Simulation summary

| Compound | Case | Functional | Remark | Initial-state O 1s binding-energy shift (relative to its element's mean in the defect-free film) [eV] | Initial-state O 1s binding-energy shift (relative to the same atom without the defect) [eV] |
|---|---|---|---|---|---|
| InGaZnO₄ (amorphous, low density, 4.75 g/cm³) | O atom (bonded to 1 In, 1 Ga and 2 Zn; 3.04 Å from the defect) at an O vacancy holding two H (charge +2; as one H on metal and a hydroxyl; the missing O was bonded to 2 In and 1 Ga; nearest metals Ga at 1.7 Å, In at 2.0 Å, In at 2.3 Å, In at 3.6 Å and Zn at 4.6 Å) | r²SCAN | not checked against measurements; a learned potential made the glass; without the cell's charged background, about 0.2 eV higher per unit of positive charge; with the core hole its sign may differ | 0.34 | 0.22 |
| amorphous In-Zn oxide (In:Zn = 5:1) | O atom (bonded to 3 In and 1 Zn; 3.61 Å from the defect) at an O vacancy holding two H (charge 0; as two H on metals; the missing O was bonded to 3 In; nearest metals In at 2.0 Å, In at 2.1 Å, In at 2.3 Å, In at 2.8 Å and In at 3.3 Å) | r²SCAN | not checked against measurements; a learned potential made the glass; with the core hole its sign may differ | 0.32 | -0.07 |
| Ga₂O₃ in the amorphous phase | O atom (bonded to 3 Ga; 3.48 Å from the defect) at interstitial H (charge -1; as H on metal; nearest metals Ga at 1.5 Å, Ga at 2.9 Å, Ga at 2.9 Å, Ga at 3.0 Å and Ga at 3.3 Å) | r²SCAN | not checked against measurements; a learned potential made the glass; usually not the lowest form at this charge; without the cell's charged background, about 0.2 eV higher per unit of positive charge; with the core hole its sign may differ | -0.66 | -0.03 |
| amorphous In-Zn-O with In:Zn = 1:2 | O atom (bonded to 2 In and 1 Zn; to 3 In and 1 Zn without the defect; 3.95 Å from the defect) at interstitial H (charge -1; as a hydroxyl; nearest metals Zn at 2.5 Å, Zn at 2.5 Å, Zn at 2.7 Å, In at 2.9 Å and Zn at 3.1 Å) | r²SCAN | not checked against measurements; a learned potential made the glass; it may ionize in a larger cell; metals trap two of the electrons, and in HSE06 such forms are almost never as stable as charge +1; includes a lasting rearrangement of the glass; without the cell's charged background, about 0.2 eV higher per unit of positive charge; with the core hole its sign may differ | -0.43 | -0.54 |